Calculated properties

crystal, space group, case, theory, computed band gap Eg [eV]
Zr2TaGe2, P4/mbm, "(100) surface, 6.9 Å film", HSE, 0.0
NiZr4Ge, I422, "(100) surface plane, 6.5 Å film", GGA-PBEsol, 0.0
ScY3C2Se2, P3m1, "(11-20) surface plane, 5.5 Å film", HSE, 1.0
Ga2InAs3, C2221, -, HSE, 0.9
HgLiCsSe2, I-4m2, -, HSE, 1.8
ZnCuBa2, P63/mmc, "(10-10) surface plane, 7.7 Å film", HSE, 0.0
InZnAgSe3, Cm, "(010) surface plane, 8.3 Å film", GGA-PBEsol, 1.2
MoCo2Al, P4/mmm, "(110) surface, 7.6 Å film", MS1, 0.0
BiInAu, P63mc, "(11-20) surface plane, 9.0 Å film", MGGAC, 0.0
AgMo3, Cmmm, "(010) surface plane, 6.5 Å film", HSE, 0.0
V2WNi, P4/mmm, -, r²SCAN, 0.0
InPt2Ca2, C2/c, -, HISS, 0.0
MoWSi3C5, Cm, -, r²SCAN, 0.0
CuNbSe2, P63mc, "(11-20) surface plane, 7.0 Å film", r²SCAN, 0.0
GaLaSrO4, I4mm, "(100) surface plane, 5.8 Å film", HSE, 3.5
AlAgSr2, P21/m, "(010) surface plane, 7.0 Å film", HSE, 0.0